| compound | space group | theory | result | measured |
|---|---|---|---|---|
| ThGeTe | P4/nmm | DFT-PBE | density 8.69 g/cm³; energy above competing phases 36 meV/atom; cohesive energy 5.11 eV/atom; states at Fermi level 0.23 per eV per atom | ThGeTe (tetragonal): density = 8.97 g/cm³ (powder, X-ray density) |
| LiFeS₂ (lithium iron sulfide) | Cm | DFT-r2SCAN | density 2.66 g/cm³; energy above competing phases 12 meV/atom; cohesive energy 3.95 eV/atom | - |
| Li₂ThSe₃ (lithium thorium selenide) | R3̄ | rev-vdW-DF2 | density 5.58 g/cm³; energy above competing phases 66 meV/atom | - |
| Sr₃Os₂Tc₂O₁₂ (strontium osmium technetium oxide) | R32 | DFT-r2SCAN | density 7.20 g/cm³; energy above competing phases 33 meV/atom; cohesive energy 5.63 eV/atom | - |
| CrTi3N4 | Pm-3m | DFT-r2SCAN | density 5.59 g/cm³; energy above competing phases 20 meV/atom; cohesive energy 6.24 eV/atom; states at Fermi level 0.38 per eV per atom | - |
| Zn₂CoSe₃·8H₂O | P2₁ | r2SCAN+rVV10 | density 2.68 g/cm³; energy above competing phases 24 meV/atom; cohesive energy 3.51 eV/atom | - |
| Ba₇Ta₆S₂₁ (barium tantalum sulfide) | C2/c | DFT-r2SCAN | density 5.40 g/cm³; energy above competing phases -3 meV/atom; cohesive energy 5.41 eV/atom | - |
| CsFeP (cesium iron phosphide) | P4/nmm | DFT-PBE | density 3.99 g/cm³; energy above competing phases -2 meV/atom; cohesive energy 3.47 eV/atom; states at Fermi level 0.90 per eV per atom | - |
| LaLu₂BiO₆ (lanthanum lutetium bismuth oxide) | Pmn2₁ | DFT-PBE | density 8.83 g/cm³; energy above competing phases 38 meV/atom; cohesive energy 6.27 eV/atom | - |
| RbSrBr₃ (rubidium strontium bromide) | Cmcm | r2SCAN+rVV10 | density 3.81 g/cm³; energy above competing phases 17 meV/atom; cohesive energy 3.70 eV/atom | - |
| NaAuSc₂O₄ (sodium gold scandium oxide) | P3̄m1 | DFT-r2SCAN | density 6.12 g/cm³; energy above competing phases 27 meV/atom; cohesive energy 5.76 eV/atom | - |
| LiMn₂SbO₆ | R3 | DFT-r2SCAN | density 5.23 g/cm³; energy above competing phases 14 meV/atom; cohesive energy 4.71 eV/atom | - |
| GaIrI₆ (gallium iridium iodide) | F222 | r2SCAN+D4 | density 6.13 g/cm³; energy above competing phases 42 meV/atom | - |
| YNi4Si | P6/mmm | DFT-r2SCAN | density 7.21 g/cm³; energy above competing phases 85 meV/atom; cohesive energy 5.07 eV/atom; states at Fermi level 0.58 per eV per atom | - |
| Ni₆Sn₂Si (nickel tin silicide) | P6̄2m | DFT-r2SCAN | density 8.67 g/cm³; energy above competing phases 86 meV/atom; cohesive energy 4.57 eV/atom; states at Fermi level 0.26 per eV per atom | - |
| defect chalcopyrite zinc selenogallate | - | DFT-PBE | density 4.93 g/cm³; energy above competing phases -24 meV/atom; cohesive energy 3.05 eV/atom | density = 5.21 g/cm³ (defect chalcopyrite, structure assignment uncertain) |
| tantalum(V) fluoride | I4/m | r2SCAN+U | density 5.42 g/cm³ | TaF5 (C2/m): density = 5 g/cm³ |
| NaCaGa₂Sn₂ intermetallic | P6₃/mmc | DFT-r2SCAN | density 4.59 g/cm³; cohesive energy 2.95 eV/atom; states at Fermi level 0.19 per eV per atom | - |
| LuMn₂Ge₂ (lutetium manganese germanide) | I4/mmm | DFT-PBE | density 8.74 g/cm³; energy above competing phases -16 meV/atom; cohesive energy 4.31 eV/atom; states at Fermi level 0.51 per eV per atom | - |
| NiNbCl6 | P312 | r2SCAN+U | density 2.91 g/cm³; energy above competing phases 41 meV/atom | - |
| Hg₃IBr₅ | P31m | r2SCAN+rVV10 | density 6.82 g/cm³; cohesive energy 1.72 eV/atom | - |
| Au₃Ga intermetallic | Cmcm | DFT-r2SCAN | density 15.46 g/cm³; cohesive energy 3.32 eV/atom; states at Fermi level 0.349 per eV per atom | - |
| manganese monoarsenide | P6/mmm | DFT-r2SCAN | density 6.18 g/cm³; energy above competing phases 275 meV/atom; cohesive energy 3.22 eV/atom; states at Fermi level 0.42 per eV per atom | MnAs (P63/mmc): density = 6.18 g/cm³ |
| potassium fluorohafnate | Cmcm | DFT-r2SCAN | density 4.80 g/cm³; energy above competing phases -16 meV/atom; cohesive energy 5.19 eV/atom | K2HfF6 (C2/c): density = 4.76 g/cm³ |
| Zr2NiGa3 | P63/mmc | DFT-r2SCAN | density 7.73 g/cm³; cohesive energy 4.70 eV/atom; states at Fermi level 0.536 per eV per atom | - |
| gold monoiodide | P3̄1m | r2SCAN+rVV10 | density 7.89 g/cm³; cohesive energy 2.62 eV/atom | AuI (P42/ncm): cohesive energy = 117.4 kcal/mol (298 K); AuI (tetragonal, P42/ncm): density = 8.25 g/cm³ |
| RuZnGe | Fdd2 | DFT-r2SCAN | density 9.58 g/cm³; energy above competing phases 54 meV/atom; cohesive energy 4.09 eV/atom | - |
| MoFeAl₄ intermetallic | F222 | DFT-r2SCAN | density 4.99 g/cm³; energy above competing phases 119 meV/atom; cohesive energy 4.31 eV/atom; states at Fermi level 0.29 per eV per atom | - |
| Tl₂HgGeTe₄ | I4̄2m | r2SCAN+rVV10 | density 7.84 g/cm³; energy above competing phases -15 meV/atom; cohesive energy 2.68 eV/atom | - |
| InCrBr₃ (indium chromium bromide) | C2/c | r2SCAN+rVV10 | density 4.65 g/cm³; energy above competing phases 22 meV/atom; cohesive energy 3.03 eV/atom | - |
| NaFe(PO₄)(OH) | P1̄ | r2SCAN+U | density 3.40 g/cm³ | - |
| La3AlC | Pm-3m | r2SCAN+rVV10 | density 5.38 g/cm³; energy above competing phases 41 meV/atom; cohesive energy 5.11 eV/atom; states at Fermi level 0.62 per eV per atom | - |